Simulation summary

| crystal | symmetry | system | theory | remark | result |
|---|---|---|---|---|---|
| BaPd$_2$InGe(100) | P4/nmm, tetragonal | 9.0-Å-thick slab | GGA-PBEsol | - | surface energy per unit area 0.84 J/m2 |
| Cs2IBr3F2 | I4mm | - | PBEsol+D3(BJ) | - | electron effective mass m* 0.46 m₀ |
| rhombohedral perovskite LaNiO$_3$ | - | Ni-site Sc (ScNi), 12.5% Sc doping | HSE | doubtful: the cell isn't fully relaxed | mean density of states in a window of roughly ±0.4 eV centred on E$_F$ 0.086 states/eV per atom; spin polarisation in the vicinity of the Fermi level 100 %; total spin moment m$_s$ of the cell 7 μB; maximum atom-resolved spin moment 1.560 μB |
| IrAg2Zn8 | Immm | (010) surface, 10.1 Å film | r2SCAN+SOC | doubtful: it includes the strain energy of another functional's geometry | surface energy per unit area 1.09 J/m2 |
| ordered ZnIn$_2$Se$_{3.5}$S$_{0.5}$ | Pm, monoclinic | - | r2SCANh | doubtful: it includes the strain energy of another functional's geometry | ZnIn$_2$S$_4$–ZnIn$_2$Se$_4$ mixing energy (R3m endmembers as reference) 4.123 meV per atom |
| CaZrFe4Si4 | P4/mmm | - | GGA-PBEsol | - | cell length a 3.862 angstrom; lattice parameter c 9.451 angstrom |
| YNi$_2$CuGa$_4$(11$\bar{2}$0) | R$\bar{3}$m, rhombohedral | 6.1-Å-thick slab | LDA | - | mean density of states in a window of roughly ±0.2 eV centred on E$_F$ 0.447 states/eV per atom |
| beta-WP$_2$ | - | W-site Cu (CuW), substitution level 1/12 | r²SCAN | - | substitution energy E$_{sub}$ 2.59 eV |
| Mg$_3$Y$_2$Cu | R$\bar{3}$m, rhombohedral | neutral vacancy on the Y sublattice (VY), 24-atom host supercell | LDA | - | mean density of states in a window of roughly ±0.4 eV centred on E$_F$ 0.918 states/eV per atom |
| BiSb$_2$GaTe$_6$ | P1, triclinic | atomically thin sheet, 2-layer-thick film | r2SCAN+rVV10 | doubtful | IP 5.27 eV |
| BeZnTe2 | Pmc21 | (010) surface, 7.1 Å film | GGA-PBEsol | - | IP 5.20 eV |
| MnRh$_2$Ga(110) | Fm$\bar{3}$m, cubic | 8.4-Å-thick slab | r2SCAN+rVV10 | - | vacuum work function 4.69 eV |